rhombohedral ZrYP$_2$ (R$\bar{3}$m) / optB88-vdW / mean atomic volume: 20.5 Å³ per atom
Cu2HgSnSe3Te (Cm), -1% biaxial strain in the (010) plane / HSE06 hybrid DFT / mean atomic volume: 25.9 Å³ per atom
tetragonal AlMnIr$_2$ (P4/mmm) / HSE06 hybrid DFT / calculated E$_g$: 0.00 eV
orthorhombic Be$_4$Se$_3$O (Amm2) / r²SCAN+D3(BJ) / mean atomic volume: 14.6 Å³ per atom